Calculated properties

amorphous Ga-Zn oxide (Ga:Zn = 2:1), O atom (neighbours Ga at 1.89 Å (which has 4 O), Ga at 1.91 Å (4 O), Ga at 1.92 Å (4 O), Zn at 2.41 Å (4 O)), defect-free, quenched sample 7, 1 eV broadening, energy scale calibrated to ZnO's measured peak by r2SCAN with a full core hole (remark: such values missed their lab check; a learned potential made the glass) -> O K-edge XANES onset energy at σ = 0.25 Mb 533.50 eV, O K-edge absorption centroid position in the 528–548 eV window 538.55 eV, energy position of peak 1 of 2 in the O K-edge X-ray absorption near-edge structure 535.7 eV, E_peak (O K-edge XAS, 2nd of 2 peaks) 538.1 eV
single In atom adsorbed at the B step edge (triangular microfacet) of Al(111) by transition-state theory on RPBE with r2SCAN+rVV10's prefactor (remark: the same calculation in r2SCAN+rVV10 missed its lab check on barriers; the prefactor is assumed, and may be tenfold off) -> exchange-mediated step-descent rate per path, 25 °C 3.8e+08 s⁻¹, exchange-mediated step-descent rate per path, 100 °C 1.9e+09 s⁻¹, exchange-mediated step-descent rate per path, 250 °C 1.1e+10 s⁻¹, exchange-mediated step-descent rate per path, 400 °C 3.1e+10 s⁻¹
hexagonal GaN, Ca atom occupying a Ga lattice site (Ca_Ga), charge 0, spin 1/2, about Cs symmetry, nucleus: Ga with 4 N at 1.93 to 1.95 Å, 4.67 Å from the atom with the most spin, mean of 2 alike by PBEsol on HSE06 geometries (remark: the isotropic part lacks core polarization) -> A_iso(⁶⁹Ga) -9.91 MHz, axial hyperfine coupling constant b of ⁶⁹Ga (with A∥ = a + 2b) 2.46 MHz
amorphous In-Ga-Zn oxide (In:Ga:Zn = 3:1:1), O atom (bonded to 2 In and 1 Ga; 3.24 Å from the defect) at an O vacancy with one H 2.9 Å away (charge -1; as H on metal; the missing O was bonded to 2 In, 1 Ga and 1 Zn; the metals nearest to the vacant site are In at 1.4 Å, Ga at 1.7 Å, In at 2.5 Å, Zn at 2.5 Å and In at 3.6 Å) by HSE06 on r2SCAN geometries (remark: such values missed their lab check; a learned potential made the glass; metals trap two of the electrons, and in HSE06 such forms are almost never as stable as charge +1) -> ¹⁷O quadrupolar coupling constant C_Q 5.13 MHz
sapphire (Al2O3), Re atom occupying an Al lattice site (Re_Al), spin-polarized, total moment 2 μB at charge state 0 and 1 μB at charge state -1 by DD-r2SCAN (remark: such values missed their lab check) -> photoluminescence linewidth at 0 K for recombination of a conduction-band electron with the defect in charge state 0 0.67 eV, emission linewidth at 0 K for hole capture by the -1 charge state 0.73 eV
an SnS-type monolayer of PbGeSe2 (Ge and Se above, Pb and Se below), relaxed from a polar start by HSE06 on r2SCAN+rVV10 geometries (remark: not checked against measurements; another form is lower than the polar one) -> in-plane 2D electric polarization 300 pC/m, ΔV (vacuum above minus vacuum below) -1.112 V, effective charge per metal atom averaged over the polar displacement 4.5 e
a-In–Ga–Zn–O with cation ratio In:Ga:Zn = 5:1:6, Zn atom (bonded to 4 O; 3.09 Å from the defect) at an O vacancy holding one H (charge +1; as H on metal; the missing O was bonded to 1 In and 2 Zn; nearest metals Zn at 1.9 Å, Zn at 2.0 Å, In at 2.3 Å, Zn at 2.8 Å and Zn at 3.1 Å) by DFT-r2SCAN (remark: not checked against measurements; a learned potential made the glass; includes a lasting rearrangement of the glass; without the cell's charged background, about 0.2 eV higher per unit of positive charge; with the core hole its sign may differ) -> initial-state Zn 1s binding energy relative to the average for zinc in the defect-free film 0.20 eV, Zn 1s binding energy shift without final-state effects, relative to the same atom in the absence of the defect -0.07 eV
regular Hf–O bond near the m-HfO2(001)/a-SiO2 interface, 0.3 Å into the monoclinic HfO2 from interface 1, total charge 0, reaction: Hf-O + H2S → Hf-SH + H-O by r2SCAN + transition-state theory with a kT/h prefactor (remark: one path at one site in one model; not checked against measurements) -> lg(kf/s⁻¹), ZPE-corrected, at 125 °C 5.5, lg(kf/s⁻¹), ZPE-corrected, at 400 °C 8.7, decadic logarithm of the ZPVE-corrected rate constant of the reverse reaction in s⁻¹ at 125 °C 9.1, decadic logarithm of the ZPVE-corrected rate constant of the reverse reaction in s⁻¹ at 400 °C 10.9
the reaction CH3CO* → CH2CO* + H* on Pt(111) by optB88-vdW//rev-vdW-DF2 (remark: the same calculation in rev-vdW-DF2 missed its lab check) -> activation barrier relative to the adsorbed reactant 1.05 eV
unimolecular gas-phase decomposition of HfCl3(O2CH) to HfCl3 + O2CH by CCSD(T)//ωB97X-D3(BJ) (remark: not checked against measurements) -> BDE at 0 K 5.79 eV
rock-salt GaN co-doped with 12.5 at.% Ca and 12.5 at.% Ge (cation basis), zero stress, one Ga36Ca6Ge6N48 special quasirandom structure (SQS) by HSE06 on r2SCAN+rVV10 geometries (remark: the same calculation in r2SCAN+rVV10 missed its lab check) -> energy above the wurtzite phase 701.5 meV per formula unit
clean (10-10) facet of AlN, ordered monolayer of the sulfonic acid C6H6O3S (R-SO3H → RSO3* + H*, R = phenyl, H* on a surface anion), coverage 3.24 molecules nm⁻², 1 per surface cell by optB88-vdW on rev-vdW-DF2 geometries (remark: not checked against measurements) -> per-molecule reaction energy ΔEr (from the uncoated surface and gaseous reactant, ΔEr < 0 favorable) -5.42 eV
a-In–Ga–Zn–O with cation ratio In:Ga:Zn = 2:3:1, Zn atom (bonded to 4 O; 2.80 Å from the defect) at an O vacancy (charge 0; the missing O was bonded to 1 In, 2 Ga and 1 Zn; nearest metals In at 1.6 Å, Ga at 1.7 Å, Ga at 2.3 Å, Zn at 2.8 Å and Ga at 3.4 Å) by DFT-r2SCAN (remark: such values missed their lab check; a learned potential made the glass) -> ⁶⁷Zn C_Q 39.1 MHz, quadrupole asymmetry parameter η 0.52
gas-phase dissociative ionization e⁻ + ZnMe(NMe2) → ZnMe + NMe2⁺ (rearranged) + 2 e⁻ by PBE0-D3(BJ)//ωB97X-D3(BJ) (remark: not checked against measurements) -> 0 K thermochemical limit for the reaction 8.69 eV
Mo3Si (space group Pm-3n), isolated 0.92 nm thick (100) slab, slab of 7 atomic layers with two Mo/Si-terminated surfaces, conduction at 300 K along the in-plane <100> axis of higher conductivity by PBEsol + non-self-consistent spin-orbit coupling on rescaled r2SCAN geometries (remark: not checked against measurements) -> ballistic electrical conductance per unit width with a rigid -0.2 eV shift of the Fermi level 6.84 G₀/nm, ballistic electrical conductance per unit width with a rigid -0.1 eV shift of the Fermi level 7.97 G₀/nm, ballistic electrical conductance per unit width with a rigid +0.1 eV shift of the Fermi level 8.51 G₀/nm, ballistic electrical conductance per unit width with a rigid +0.2 eV shift of the Fermi level 8.28 G₀/nm
the reaction Ni(iPr-amd)2* → Ni(CH3CH(CH3)NC(CH3)NC(CH3)CH3)(iPr-amd)* + H* on Al/Ni-terminated NiAl(110) precovered with 12.2 Al per nm², 1.64 nm² cell, iPr-amd: N,N'-diisopropylacetamidinate by r2SCAN+rVV10//rev-vdW-DF2 (remark: the same calculation in rev-vdW-DF2 missed its lab check on clean surfaces' barriers; the surface itself rearranges; the clean surface was searched harder than the layer; it binds differently on the clean surface) -> ETS(covered) − ETS(clean), both relative to the gas phase -1.45 eV
Rh (space group Fm-3m), I randomly substituted for Rh, 5.8 for every 100 atomic sites of the perfect crystal by DFT-PBEsol -> atomic RMSD from ideal lattice sites 0.08 Å, largest principal strain against the perfect crystal at equal volume, in any cell, uncertain by up to 2 points 0.2 %
single Sn adatom at an A step (with a square microfacet) of Hf(0001) by DFT-PBEsol (remark: the same calculation in r2SCAN+rVV10 missed its lab check on metal adatoms) -> adatom binding energy at the foot of the step, relative to the free atom (negative if bound) -5.045 eV
F-substituted α-Ga2O3 (R-3c) ([F] = 2.6×10²¹ cm⁻³, 4.17% of O sites), periodic dopants in charge state q = 0, undoped lattice parameters from r2SCAN, w/o SOC by DFT-r2SCAN (remark: not checked against measurements) -> calculated band gap Eg of the undoped host 3.513 eV
an O dangling bond (backed by two Al) with added H near the interface of amorphous Al2O3 on monolayer WSe2, 1.3 Å into the amorphous Al2O3 from interface 1 by r2SCAN+rVV10 (remark: one site in one model; the defect moves or rebonds away from this site; a lower structure may be missing; not checked against measurements) -> binding energy (positive if bound) relative to interstitial H 4.8 Å into the amorphous Al2O3 (Fermi level at the VBM of monolayer WSe2) 0.69 eV, binding energy (positive if bound) relative to interstitial H 4.8 Å into the amorphous Al2O3 (Fermi level at mid-gap of monolayer WSe2) 0.69 eV, binding energy (positive if bound) relative to interstitial H 4.8 Å into the amorphous Al2O3 (Fermi level at the CBM of monolayer WSe2) 0.45 eV
α-quartz SiO2 (space group P3221), Hf on Si's site next to interstitial F, net spin 0 μB at charge +1 and 1 μB at charge 0, in a metastable form at charge 0 by DFT-HSE06 (remark: it has rearranged away from the named sites; the same atoms are lower as another defect; one vibration describes it poorly; from an extrapolated curve; such values missed their lab check) -> mean number of phonons emitted (Huang–Rhys factor) on relaxing in charge state +1 from the charge 0 geometry 82
ZrSiO4 (space group I41/amd), N on O's site by DFT-HSE06 -> d_min(N–Si), q = -1 1.66 Å, off-center displacement of N (charge state -1) 0.06 Å
bare W(110), surface W atom (bonded to 10 W, and to Nb and Cl of the adsorbate; level with the adsorbate-free surface's top heavy atom; one of 4 alike) beside reacted NbCl5 (split into Cl2Nb (on W) and 3 × Cl (on W)), coverage 0.88 per nm² by r2SCAN on r2SCAN+rVV10 geometries (remark: other products may be lower) -> ground-state QTAIM charge of W 0.03 e, net Bader charge of the core-ionized tungsten atom, core-hole charge included -0.56 e, full span of initial-state W 4f7/2 XPS shifts within the set of like atoms (highest − lowest) 0.33 eV
aqueous cleavage of the Si-O bond of Si(OSiH3)2(O⁻)-OSiH3 (a cluster model of SiO2 in an alkali) by acid hydrolysis with H3O⁺, 1 M etchant, 3 more waters treated explicitly, associative channel by PBE0-D3(BJ)/SMD//B3LYP-D4 (remark: this method missed its lab check) -> G(reactant complex) − G(separated reactants) at 25 °C -57.2 kJ/mol, free energy of intermediate 1 (adduct) at 25 °C with respect to the separated reactants -11.8 kJ/mol, relative Gibbs energy of the adduct INT2 (25 °C, separated reactants as zero) 10.6 kJ/mol, Gibbs free energy of the third intermediate (adduct) relative to the separated reactants at 25 °C 2.7 kJ/mol, ΔG_TS4 relative to the sum of the isolated reactants (Si-O scission, T = 25 °C) 5.9 kJ/mol, free energy of the product complex with respect to the isolated reactants at 25 °C -49.2 kJ/mol